Simulation summary

Formula	Symmetry	System	Functional	Calculated band gap Eg [eV]
C11b AlCr2	-	uniaxial strain ∥ [100]: +1%	HSE12	0.00
orthorhombic intermetallic TaW3Ni2	Fmm2	-	HISS	0.00
rhombohedral AsNa4PZn	R3m	-	PBEsol	0.68
rhombohedral CGeSi8	R3m	external pressure of 8 GPa	rVV10	0.00
MgNb2Si2	P4/mbm	-	HSE06	0.00
rhombohedral ordered Cd0.5Zn0.5S	R3m	-2.4% [0001] uniaxial strain, lateral dimensions fixed	r2SCAN0	3.52
cubic lithium zirconium ruthenium arsenide LiZrRuAs	F-43m	-	DD-r2SCANH	1.16
monoclinic Al3AsPSb	Cm	+6.75% shear, axes [010] and [001]	HSE06	1.03
spinel Ga2O4Zn	-	-	r2SCAN+D4	3.30
tetragonal intermetallic CaTiNi2	P4/mmm	-	HSE12	0.00
tetragonal intermetallic Pt4Ag	I4/m	-	PBEsol	0.00
tetragonal intermetallic SrGa2Bi	P4/mmm	-	r2SCAN	0.00